Computed values

At the PBEsol level, hexagonal francium gallium telluride FrGaTe2 [#194] shows a lowest zone-center optical phonon frequency (negative if imaginary) of 22.73 1/cm.